First-principles data

GaP (gallium phosphide), gallium-site magnesium adjacent to gallium-site magnesium, charge -1, spin 1/2, about C2v symmetry, nucleus: P with 4 Ga at 2.36 to 2.37 Å, 7.71 Å from the atom with the most spin, mean of 2 alike by DFT-HSE06 (remark: probably depends on the cell's size; the isotropic part lacks core polarization) => A_iso(³¹P) 8.36 MHz, ³¹P anisotropic hyperfine coupling constant b (A∥ = a + 2b) 10.6 MHz